[PBEsol] tetragonal ordered Fe3Al0.5Ga0.5Si2 (space group #139), +1.5% axial strain in the [001] direction: density of states within about 0.4 eV of the Fermi energy = 0.645 states/eV per atom, E_strained − E_unstrained = 2.123 meV/atom, uniaxial stress (tension positive) = 4.299 GPa
[rVV10] monoclinic ordered SnSSe0.5Te0.5 (space group #6): density of states within about 0.4 eV of the Fermi energy = 0.272 states/eV per atom, highest Gamma-point phonon wavenumber of the calculated cell = 267.2 cm-1
[HSE06+D3(BJ)] monoclinic W2ReS5Te (space group #8): density of states within about 0.4 eV of the Fermi energy = 0.242 states/eV per atom
[HSE06] orthorhombic W3TiSe4Te4 (space group #25): density of states within about 0.4 eV of the Fermi energy = 0.230 states/eV per atom
[r²SCAN] trigonal ordered Ta1.5Nb0.5VC3 (space group #156): density of states within about 0.4 eV of the Fermi energy = 0.393 states/eV per atom
[optB88-vdW] tetragonal TiMnAlGa (space group #139): density of states within about 0.4 eV of the Fermi energy = 0.702 states/eV per atom, spin polarization near the Fermi level = -11.18 %, largest atomic spin magnetic moment = 2.260 μB
[PBEsol] rhombohedral NbAu3 (space group #166): density of states within about 0.4 eV of the Fermi energy = 1.662 states/eV per atom, highest Gamma-point phonon wavenumber of the calculated cell = 145.9 cm-1
[WC] tetragonal Pd6CuNiZn4 (space group #139): density of states within about 0.4 eV of the Fermi energy = 0.618 states/eV per atom
[r²SCAN+rVV10+SOC] trigonal HfPt4Se9Te (space group #156), (0001) in-plane biaxial strain of +0.8%: density of states within about 0.4 eV of the Fermi energy = 0.238 states/eV per atom, E_strained − E_unstrained = 1.439 meV/atom, average in-plane stress (tensile positive) = 1.264 GPa
[r²SCAN] orthorhombic TiMoTe4 (space group #59), fixed ZrMoTe4 cell: density of states within about 0.4 eV of the Fermi energy = 0.651 states/eV per atom
[r²SCAN] tetragonal ordered Ba0.5Ca1.5La (space group #123): density of states within about 0.4 eV of the Fermi energy = 1.374 states/eV per atom, highest Gamma-point phonon wavenumber of the calculated cell = 152.6 cm-1
[r²SCAN] monoclinic ordered Al0.75In0.25P0.25As0.75 (space group #8): density of states within about 0.4 eV of the Fermi energy = 0.357 states/eV per atom, highest Gamma-point phonon wavenumber of the calculated cell = 281.9 cm-1, energy of mixing ΔE_mix (reference states: In4PAs3 and Al4PAs3, both in space group C2/m) = 21.02 meV/atom
[WC+SOC] tetragonal Cu3Al (space group #123): density of states within about 0.4 eV of the Fermi energy = 0.297 states/eV per atom
[LDA] CePtIn3 (space group I4mm): density of states within about 0.4 eV of the Fermi energy = 2.294 states/eV per atom, spin polarization near the Fermi level = 53.16 %, largest atomic spin magnetic moment = 0.710 μB
[TM] orthorhombic CaMgGa2Al (space group #22): density of states within about 0.4 eV of the Fermi energy = 0.262 states/eV per atom
[r²SCAN] Pt2AlGa (space group P4/mmm): density of states within about 0.4 eV of the Fermi energy = 0.375 states/eV per atom, highest Gamma-point phonon wavenumber of the calculated cell = 248.3 cm-1
[mBEEF] tetragonal MoSn2 (space group #140): density of states within about 0.4 eV of the Fermi energy = 0.446 states/eV per atom
[r²SCAN] GeAs2 (space group Pa-3): density of states within about 0.4 eV of the Fermi energy = 0.340 states/eV per atom, GH = 37.22 GPa, Hill-averaged Young's modulus = 94.39 GPa, C11 = 105.8 GPa, C12 = 48.75 GPa, C44 = 44.47 GPa
[N12] cubic MgMn4Sn (space group #216): density of states within about 0.4 eV of the Fermi energy = 1.442 states/eV per atom
[PBEsol] orthorhombic Ag4Ni (space group #69): density of states within about 0.4 eV of the Fermi energy = 0.704 states/eV per atom, highest Gamma-point phonon wavenumber of the calculated cell = 222.2 cm-1
[rev-vdW-DF2] monoclinic PdTaNbS4Se2 (space group #8): density of states within about 0.4 eV of the Fermi energy = 0.170 states/eV per atom, energy of mixing ΔE_mix (reference states: PdTa2S4Se2 and PdNb2S4Se2, both in space group C2/m) = -0.240 meV/atom
[HSE06] Pt2NiPdSi2 (space group P-4m2): density of states within about 0.4 eV of the Fermi energy = 0.095 states/eV per atom, highest Gamma-point phonon wavenumber of the calculated cell = 471.0 cm-1
[HSE06] orthorhombic YHf2Ir2 (space group #69): density of states within about 0.4 eV of the Fermi energy = 0.629 states/eV per atom, highest Gamma-point phonon wavenumber of the calculated cell = 203.0 cm-1
[rVV10] tetragonal ordered Nb2Te0.25Se0.75 (space group #107): density of states within about 0.4 eV of the Fermi energy = 0.641 states/eV per atom, GH = 35.65 GPa, Hill-averaged Young's modulus = 91.37 GPa, highest Gamma-point phonon wavenumber of the calculated cell = 250.2 cm-1, energy of mixing ΔE_mix (reference states: Nb2Se and Nb2Te, both in space group P4/nmm) = 0.515 meV/atom, Poisson's ratio (Voigt–Reuss–Hill average) = 0.281